r2SCAN with HSE06 band edges predicts that Sb on the Y site (SbY) in cubic O3Y2 (on the 8a site with 6 O neighbours at a mean 2.28 Å) (remark: such peaks were too low in GaN) has an emission maximum assuming radiative electron capture by a center of charge +1 of 1.72 eV.
r2SCAN with HSE06 band edges predicts that Zr on the Mg site (ZrMg) in ordered Mg0.125Zn0.875Se [F-43m, cubic] (an ordered alloy) (remark: such peaks were too low in GaN) has a luminescence band maximum for radiative capture of a hole by the defect with charge +1 of 1.23 eV.
r2SCAN+rVV10 with HSE06 band edges gives Sb on the W site (SbW) in 2H-Se2W [P6_3/mmc, hexagonal] (remark: such peaks were too low in GaN; this method missed its lab check on levels) an emission maximum assuming radiative electron capture by a center of charge 0 of 0.91 eV.
r2SCAN+rVV10 with HSE06 band edges predicts that W on the B site (WB) in h-BN (remark: such peaks were too low in GaN) has a luminescence band maximum for radiative capture of a hole by the defect with charge 0 of 2.37 eV.